DFT results

| Compound | Symmetry | Case | Theory | Remark | Formation energy [eV per atom] | experimental value |
|---|---|---|---|---|---|---|
| MgCd2Se3 | P-3m1 | - | GGA-PBEsol | - | -0.7 | - |
| In3AgLa2 | P3m1 | - | r²SCAN | - | -0.6 | - |
| Hf6MnZn5 | Immm | - | r2SCAN+rVV10 | - | -0.2 | - |
| CsNa2Bi | Pmmn | - | vdW-DF3-opt2 | doubtful: it includes the strain energy of another functional's geometry | -0.4 | - |
| orthorhombic bismuth iron oxide | - | - | HSE | not the ground state | -1.4 | - |
| lithium hexachlorohafnate | R-3 | atomically thin sheet, 1 layer | vdW-DF2 | doubtful: it includes the strain energy of another functional's geometry | -2.1 | - |
| PtGaGe | F-43m | - | GGA-PBEsol | - | -0.5 | - |
| Cs2UI6 | Fm-3m | - | GGA-PBEsol | - | -1.4 | - |
| tetragonal bismuth(III) oxychloride | - | atomically thin sheet, 1 layer | DFT-LDA | doubtful: it includes the strain energy of another functional's geometry | -1.5 | - |
| Al4Cu3Ti7 | P4mm | - | HSE | - | -0.2 | - |
| ordered SnS0.5Te0.5 | Pmc2_1 | - | DFT-LDA | doubtful: it includes the strain energy of another functional's geometry | -0.3 | - |
| germanium(IV) oxide | Pnma | - | DFT-LDA | doubtful: it includes the strain energy of another functional's geometry | -1.8 | GeO2 (phase not stated): formation enthalpy -536.8 kJ/mol (298 K) |